DFT results

When cubic Ti6AuIn intermetallic (Pm-3) is calculated with linear response in PBEsol, the EPC constant λ is 0.51.
When tetragonal ZrTaN (zirconium tantalum nitride) (P4/nmm) is calculated with linear response in PBEsol, the EPC constant λ is 0.46.